Cs2LiBiCl6 (Fm-3m, No. 225) by MS1 → computed band gap 3.93 eV
Ce2Rh3Al (R-3m, No. 166) by r²SCAN (remark: doubtful: a missing or small moment may come from starting with too little spin, or none) → volume 17.9 Å³/atom
4H-SnS2 (P63mc) by rev-vdW-DF2 → hole mass (harmonic mean over directions) 1.061 m_e
Y4AuAsSe2 (P-1, No. 2) by PET-OMAD-S (machine-learned potential) → shear modulus (Hill average) 36.90 GPa, Young's modulus (Hill average) 95.95 GPa, highest zone-centre vibration of the computed cell 207.4 cm⁻¹, energy relative to the P2/m order -4.925 meV/atom, Poisson's ratio (Hill average) 0.300, longitudinal speed of sound in a polycrystal 4.335 km/s
NiSi (Pmmn, No. 59) by LAK (remark: doubtful: it includes the strain energy of another functional's geometry) → formation energy -0.29 eV/atom; vs measured: NiSi (Pnma): formation enthalpy = -89.9 kJ/mol (298 K)
C6N6O3 (P21, No. 4) by DD-r2SCANH → computed smallest direct gap 5.369 eV
Zr2VW3 (P4/mmm, No. 123) by GGA-PBEsol → volume 16.9 Å³/atom
ZnInN (P4/nmm) by PET-MAD-S 1.6 (machine-learned potential) (remark: doubtful: it includes the strain energy of another functional's geometry) → formation energy 0.22 eV/atom
ordered Rb0.5K2.5As (P3m1, No. 156) by GGA-PBEsol → volume 37.4 Å³/atom
Ti2TaFe (P4/mmm) by LDA → density of states within about 0.2 eV of the Fermi level 0.871 states/eV per atom, mean Fermi velocity 3.220 10⁵ m/s
CSe2 (P42/mnm, No. 136) by r2SCAN+D3(BJ) (remark: doubtful) → mean electron effective mass 1.13 m_e
MnWCr4 (Pmma, No. 51) by GGA-PBEsol → formation energy 0.13 eV/atom